Simulation summary

rorisite (CaFCl) in No. 129, under biaxial strain of -2.4% in the (001) plane | GW (G₀W₀@LDA) | calculated E_g: 8.81 eV
PdSn6 in P4/mmm | HSE06 | calculated E_g: 0.00 eV
SnPt2STe4Se in No. 8, shear strain of +3% between the [001] and [010] directions | SG4 | calculated E_g: 0.00 eV
ZrSnPtS6 in No. 156, under biaxial strain of +1% in the (0001) plane | ωB97X | calculated E_g: 5.82 eV
SnSTe in No. 10 | HSE03+SOC | calculated E_g: 0.00 eV
Cs2ZnS2 in No. 72, with the lattice vectors of Rb2ZnS2 | HSE06 | calculated E_g: 4.00 eV
Li2ZnGeS4 in No. 42 | PBEsol+D3 | calculated E_g: 2.07 eV [expt.: Li2ZnGeS4 (α, orthorhombic): band gap = 4.07 eV]
TaNb2MoCo8 in No. 156, P = 2.5 GPa | HISS (remark: doubtful: the cell isn't fully relaxed) | calculated E_g: 0.00 eV